First-principles data

EuCmO4 (space group R-3m, no. 166) | DFT (r2SCAN) | formation energy from the elements -2.81 eV/atom
Cs3Mg2HgF9 (space group P-3m1, no. 164) | DFT (r2SCAN) | energy above the ground-state hull 16 meV/atom | E_coh per atom 3.98 eV/atom | ρ 5.69 g/cm^3 | formation enthalpy with spin-orbit coupling -3.052 eV/atom
Hf4ZrCu (space group P4/mmm, no. 123) | DFT (r2SCAN) | shear modulus G 48.5 GPa | elastic modulus 127 GPa | Poisson ratio 0.31 | ρ 11.6 g/cm^3 | bulk modulus −V(∂P/∂V) 109 GPa | universal anisotropy index A^U 0.57
C7H10B2O5 (space group P-1, no. 2) | r2SCAN+rVV10 | dE_g/dP -204 meV/GPa | computed band gap volume deformation potential 2.62 eV | computed dE_g^dir/d ln V 2.55 eV | bulk modulus −V(∂P/∂V) 12.8 GPa